{"compound": "tetragonal CuBS2", "space_group": "I-42d, no. 122", "system": "Cu-site Re, with 10% rhenium", "method": "sX-LDA", "remark": "doubtful: differences from other cells or methods may come from unequal k-meshes, smearings or other settings", "largest local magnetic moment (spin contribution) [Bohr magnetons]": 1.852}